Simulation summary

[r2SCAN-D4//ωB97X-D3(BJ)] the gas-phase dissociation RuCp(dmpd) → RuCp + dmpd, dmpd: 2,4-dimethylpentadienyl (remark: not checked against measurements): BDE(0 K) = 5.08 eV
[PBE0-D3(BJ)//ωB97X-D3(BJ)] splitting of a free CBr3I molecule into neutral CBr2I and Br fragments (remark: not checked against measurements): BDE(0 K) = 2.14 eV
[ωB97M-V//ωB97X-D3(BJ)] the gas-phase dissociation InFI → InI + F (remark: not checked against measurements): BDE(0 K) = 2.90 eV
[PBE0-D3(BJ)//ωB97X-D3(BJ)] the gas-phase dissociation RuBr2(CO)3 → RuBr2(CO)2 + CO (remark: not checked against measurements): BDE(0 K) = 1.39 eV